Simulation summary

tetragonal P42/nmc phase of Hf₀.₅Zr₀.₅O₂ with 1.56% of the O sublattice left vacant without charge compensation, clamped to the polar phase's (111) plane at +2% biaxial strain, in its own lowest orientation, one quasi-random Hf16Zr16O63 cell
functional: PBEsol
remark: the same calculation in r2SCAN+rVV10 missed its lab check; the tetragonal cell is distorted, and is tetragonal only on average
average clamped static dielectric constant: 38.5
out-of-plane static permittivity at fixed strain, fourfold axis about 55° from the film normal: 30.0
minimum principal value of the static relative permittivity tensor at fixed strain: 18.7
intermediate principal value of the clamped static dielectric tensor: 37.5
highest principal static k value at fixed strain: 59.3

aqueous-phase scission of the Si-C linkage by HF with H₃O⁺ in the SiF₃-CH₃ cluster representing a low-κ organosilicate dielectric, 3 further explicit waters, etchant at 1 mol/L, its parts already together, associative path
functional: ωB97M-V/SMD//B3LYP-D4
remark: this method missed its lab check
ΔE‡_elec(gas) contribution to ΔG‡ (25 °C): 121.2 kJ/mol
contribution of implicit solvation to the free energy of activation at 25 °C: -30.5 kJ/mol
zero-point vibrational energy (ZPVE) contribution to the Gibbs energy of activation at 25 °C: 7.3 kJ/mol
thermal enthalpy contribution to ΔG‡ at 25 °C: 0.2 kJ/mol
entropy term (-TΔS) of the free energy barrier at 25 °C: 53.2 kJ/mol

gas-phase dissociation RhMeCl → RhCl + CH3
functional: CCSD(T)//ωB97X-D3(BJ)
remark: not checked against measurements
bond cleavage energy at 0 K: 2.21 eV

amorphous In-Ga oxide (In:Ga = 1:2), O atom (bonded to 2 In and 2 Ga; 3.50 Å from the defect) at interstitial H (charge -1; as H on metal; nearest metals Ga at 1.5 Å, In at 3.0 Å, In at 3.0 Å, Ga at 3.1 Å and Ga at 3.2 Å)
functional: LAK on r2SCAN geometries
remark: such values missed their lab check; a learned potential made the glass; usually not the lowest form at this charge
¹⁷O quadrupolar coupling constant C_Q: -2.95 MHz

Σ61 (954)[-111] symmetric tilt grain boundary in fcc Cu
functional: r2SCAN
remark: a lower structure may exist
closest Cu-Cu approach: 2.32 Å

diamond-cubic Ge [Fd-3m], N on Ge's site next to a vacancy of Ge, at the measured lattice, charge -3
functional: r2SCAN
mean Bader charge per atom for 3 Ge atoms lying 4.8 Å from the defect center: -0.03 e
Bader effective charge of an individual Ge atom at a distance of 5.2 Å from the defect center: -0.04 e

hexagonal gallium mononitride, point defect Mn_Ga, neutral, 4 unpaired electrons, 1e20 defects/cm³, averaged over directions
functional: PBEsol (partly with r2SCAN force constants) + T-matrix and Boltzmann transport
remark: the same calculation in r2SCAN missed its lab check; leaves out scattering by the defect's spin or reorientation; from a small supercell, whose images affect the defect strongly; sensitive to a small gap between the defect's levels
kL (T = 200 K): 189 W/mK
kL (T = 400 K): 104 W/mK
kL (T = 600 K): 72.5 W/mK

amorphous mixed oxide of indium, gallium and zinc in the atomic proportions 1:1:4, O atom (bonded to 4 Zn; 2.58 Å from the defect) at an O vacancy holding two H (charge 0; as two H on metals; the missing O was bonded to 1 In and 3 Zn; nearest metals Zn at 1.9 Å, Zn at 2.1 Å, Zn at 2.3 Å, In at 2.6 Å and Zn at 3.1 Å)
functional: HSE06 on r2SCAN geometries
remark: such values missed their lab check; a learned potential made the glass
¹⁷O quadrupolar coupling constant C_Q: -2.25 MHz

GeSi₃ [P4̄m2], point defect Li_Si, an ordered alloy, on the 2g site with 2 Si + 2 Ge neighbours at a mean 2.38 Å
functional: HSE06
remark: a charge may not be stable; this method missed its lab check
(+1/0) charge transition level above the VBM: 0.10 eV
(+1/0) charge transition level below the CBM: 0.83 eV
(0/-1) charge transition level above the VBM: 0.61 eV
(0/-1) charge transition level below the CBM: 0.32 eV
(-1/-2) charge transition level above the VBM: 0.71 eV
(-1/-2) charge transition level below the CBM: 0.21 eV

amorphous Al₂O₃ with 7.2 OH/nm², inhibitor layer of butanal (bound by butanal → C4H8O*), 1.11 nm² cell
functional: ωB97M-V//r2SCAN+rVV10
remark: r2SCAN+rVV10 missed its lab check on layers' densities and losses; one patch of a glass that a learned potential made; the slab has a lower form; this layer may not form
number of molecules per unit area at saturation (until sites run out or further molecules gain over 0.5 eV less than the first): 4.5 molecules per nm²

SrF₂(111), reaction Sr* + 2 F* + H(Me2amd)(g) → Sr vacancy + SrF(Me2amd)(g) + HF(g) (Me2amd = N,N'-dimethylacetamidinate) at a top Sr atom (originally bonded to 7 F), 1.29 nm² cell
functional: r2SCAN+rVV10
remark: this method missed its lab check on which materials etch
ΔE_rxn per atom removed (overall reaction): 7.19 eV

W(110)/wz-GaN(0001)/W(110) heterostructure under short-circuit conditions, 8 cation planes thick, bcc W strained to fit the film, single domain
functional: r2SCAN+rVV10
remark: not checked against measurements; an interface reacted
mid-film ε⊥ (vs. bulk clamped to the film's in-plane lattice): 0.0 %

(Li, Zr)-codoped w-GaN with Li on 4.17% and Zr on 8.33% of cation sites, stress-free, one quasi-random Ga42Zr4Li2N48 cell, single domain
functional: r2SCAN+rVV10
remark: not checked against measurements
e33 piezoelectric coefficient: 1.09 C m⁻²
e31 piezoelectric coefficient: -0.47 C m⁻²
e15 piezoelectric coefficient: -0.31 C m⁻²
thin-film piezoelectric stress constant e31,f (clamped): -0.82 C m⁻²

gaseous InMe3(NMe3), name: trimethyl(trimethylamine)indium
functional: r2SCAN-D4//ωB97X-D3(BJ)
remark: not checked against measurements
vertical ionization potential: 7.97 eV
IE_ad: 7.11 eV

an N vacancy near the interface of Si4O5N2 on Si(001), 0.1 Å into the amorphous Si4O5N2 from interface 2, at a site bonded to 3 Si
functional: r2SCAN
remark: one site in one model; a metastable level in HSE06; the defect moves or rebonds away from this site; includes a wider rearrangement of the stack; the same calculation in HSE06 missed its lab check
ε(0/-1) − E_VBM, Si: 0.48 eV

La₅Cu₄P₄O₄Cl₂ [I4/mmm], r2SCAN structure
functional: HSE06 + Boltzmann transport with a constant mean free path
remark: the same calculation in r2SCAN missed its lab check; a component's sign depends on the scattering that is assumed; may not be converged; so anisotropic that a polycrystal's value can lie far from the mean; numerically unsure, as it hardly conducts in one direction
ordinary low-field Hall coefficient RH for B ∥ a at 295 K (negative for electrons): 149 ×10⁻¹⁰ m³/C
ordinary Hall resistivity per unit field ρH/B at 295 K for weak B along c (negative for electron-like conduction): 6.80 ×10⁻¹⁰ m³/C
direction-averaged ordinary low-field Hall coefficient RH at 295 K (negative for electrons): 102 ×10⁻¹⁰ m³/C